| formula | space group | case | functional | remark | formation enthalpy [eV] |
|---|---|---|---|---|---|
| HfTi₂CN₂ | P3m1, No. 156 | neutral vacancy on the nitrogen sublattice (next to 3 Hf and 3 Ti), 24-atom supercell at +2.4% equibiaxial strain parallel to (0001), pure elements as reservoirs | DFT-PBE | doubtful: it includes the strain energy of another functional's geometry | 3.13 |
| TaScPb₂O₆ | Amm2, No. 38 | neutral scandium self-interstitial, 30-atom supercell, referenced to the pure elements | DFT-PBE | doubtful | 1.03 |
| AlB2-type YB₂ | - | neutral hydrogen interstitial, in the yttrium-rich limit, using a cell of 24 atoms | r²SCAN+rVV10 | doubtful: it includes the strain energy of another functional's geometry | 0.01 |
| Sb₂Se₂Te | - | neutral vacancy on the antimony sublattice (next to 3 Se and 3 Te) in a sheet, +1.5% equibiaxial in-plane strain on a 35-atom cell, with the pure elements as reservoirs | PET-MAD-S 1.6 (machine-learned potential) | - | 1.17 |
| YPtGa3 | I-4m2 | neutral Ga vacancy (4-fold site), 25-atom cell, from the pure elements | DFT-PBEsol | - | 0.47 |
| AlInO₃ | R3c, No. 161 | neutral antisite indium on the aluminum sublattice, 40-atom supercell, referenced to the pure elements | DFT-PBE | doubtful | 4.41 |
| ordered Hf₀.₅Zr₀.₅Se₂ | P-3m1, No. 164 | neutral vacancy on the zirconium sublattice, 36-atom supercell, referenced to the pure elements | DFT-r2SCAN | doubtful: it includes the strain energy of another functional's geometry | 8.05 |
| Hf3Zr2N5 | Immm | neutral N vacancy (site 2 of 3), 30-atom cell, from the pure elements | rSCAN | doubtful: it includes the strain energy of another functional's geometry | 3.67 |
| β-Li₃PO₄ | - | neutral vacancy on the oxygen sublattice (site 1 of 3), 32-atom supercell, referenced to the pure elements | DFT-PBE | - | 5.11 |
| Ge₂SbGaTe₅ | P3m1, No. 156 | neutral antisite germanium on the antimony sublattice, 36-atom supercell, referenced to the pure elements | DFT (LDA) | doubtful: it includes the strain energy of another functional's geometry | 0.20 |
| HfZrGe2O8 | I-4 | neutral O interstitial, 24-atom cell, from the pure elements | DFT-r2SCAN | doubtful: it includes the strain energy of another functional's geometry | 2.16 |
| cubic ScN | - | neutral vacancy on the nitrogen sublattice, in the nitrogen-rich limit, using a cell of 32 atoms | DFT-r2SCAN | - | 4.04 |